Calculations on Cs3NiO2(O2)2 (P-1) with r2SCAN+U yield a calculated density of 3.91 g/cc and an energy above the convex hull of competing phases of 20 meV atom⁻¹.